Computed values

| formula | space group | functional | elastic modulus c44 [GPa] | elastic modulus c55 [GPa] | elastic modulus c66 [GPa] |
|---|---|---|---|---|---|
| Aurivillius-phase SrBi2Nb2O9 | Cmc21, No. 36 | r2SCAN meta-GGA | 41.6 | 60.1 | 57.8 |